Compound	Space group	Case	Method	Minimum eigenvalue of the acoustic tensor at 10% tensile strain [GPa]
cubic Al	Fm-3m	tensile loading in the [110] direction, uniaxial stress state	DFT (r2SCAN)	4.3